compound & symmetry & case & theory & result & observed \\
\hline
MgZn5O6 & P3m1 & -1% biaxial strain in the (0001) plane & PET-OMat-S+D3(BJ) (machine-learned potential) & energy difference ΔE with respect to the unstrained lattice 1.640 meV atom⁻¹; average in-plane stress (tensile positive) -2.189 GPa & - \\
Hf$_{2}$Ti$_{2}$CrN$_{5}$ (hafnium titanium chromium nitride) & I4mm & - & PET-OMat-S (machine-learned potential) & mean atomic volume 10.5 A^3/atom & - \\
C$_{3}$Sn$_{3}$N$_{8}$ & P-6 & at 10 GPa & GLLB-SC & calculated min. direct gap 1.232 eV & - \\
ZnSe (zinc selenide) & - & - & GW (G0W0 from PBE) & calculated min. direct gap 2.384 eV & band gap 2.58 eV (sphalerite, at Γ) \\